Crystal  Symmetry  System  Functional  Remark  Work function φ [eV]  experiment
Ti2SiGe  P-6m2  (11-20) surface, 7.0 Å film  SCAN  -  3.5  -
cadmium oxide (001)  No. 225  14.1 Å slab  PBEsol  -  5.0  -
WMoTe4  No. 6  sheet, 2L  LDA  doubtful  4.6  -
C2Si (11-20)  No. 156  4.4 Å slab  SCAN  -  5.0  -
Fe3Sn  Fm-3m  (110) surface, 6.3 Å film  PBEsol  -  4.6  -
Pd4Au3Ag2In3 (010)  No. 44  6.3 Å slab  vdW-DF-cx  -  4.3  -
W2CSi (11-20)  No. 187  7.4 Å slab  r2SCAN  -  4.5  -
BaIr2P2 (101)  No. 139  7.5 Å slab  PBE  -  3.9  -
W5Mo (010)  No. 65  4.5 Å slab  optB88-vdW  -  4.8  -
V2TaMoC4  C2/m  (010) surface, 6.0 Å film  PBEsol  -  4.4  -
tantalum arsenide (100)  No. 109  8.6 Å slab  PBE  -  4.8  -
C49 zirconium disilicide (001)  -  3.7 Å slab  PBE  -  4.2  ZrSi2 (Cmcm): work function 3.95 eV